DFT results

Compound; Space group; System; Functional; Result
LiNaSb2Se4; Cm, No. 8; (010) surface, slab thickness = 5.7 Å; DFT (PBEsol); "average nearest-neighbor distance ⟨d_NN⟩ 2.602 Å; separation of the film's two opposite outermost atomic planes 3.254 Å; minimum interatomic distance 2.518 Å"
silver diphosphide (AgP2); P21/c, No. 14; (001) surface, slab thickness = 10.9 Å; DFT (PBE); "average nearest-neighbor distance ⟨d_NN⟩ 2.279 Å; separation of the film's two opposite outermost atomic planes 9.750 Å; minimum interatomic distance 2.103 Å"
1T-titanium(IV) selenide; -; isolated sheet, 1L; r2SCAN+D3(BJ); "average nearest-neighbor distance ⟨d_NN⟩ 2.550 Å; geometric thickness (center to center of the outermost atoms) 3.051 Å; unit-cell parameter a 3.540 Å"
CN2Ti3; P-3m1, No. 164; (10-10) surface, slab thickness = 10.5 Å; DFT (PBE); "average nearest-neighbor distance ⟨d_NN⟩ 2.020 Å; separation of the film's two opposite outermost atomic planes 9.219 Å; minimum interatomic distance 1.893 Å"
PbSiAsSb; R3m; sheet, 1 layer; rev-vdW-DF2; "average nearest-neighbor distance ⟨d_NN⟩ 2.532 Å; geometric thickness (center to center of the outermost atoms) 4.948 Å; unit-cell parameter a 4.122 Å"
corundum-type diindium trioxide; -; (0001) surface, slab thickness = 9.7 Å; DFT (PBEsol); "average nearest-neighbor distance ⟨d_NN⟩ 2.080 Å; separation of the film's two opposite outermost atomic planes 7.353 Å; minimum interatomic distance 1.991 Å"
TiW; Cmmm, No. 65; (100) surface, slab thickness = 7.8 Å; DFT (PBEsol); "average nearest-neighbor distance ⟨d_NN⟩ 2.624 Å; separation of the film's two opposite outermost atomic planes 6.164 Å; minimum interatomic distance 2.567 Å"
L10 NiZn; -; (110) surface, slab thickness = 9.6 Å; DFT (PBE); "average nearest-neighbor distance ⟨d_NN⟩ 2.492 Å; separation of the film's two opposite outermost atomic planes 7.870 Å; minimum interatomic distance 2.441 Å"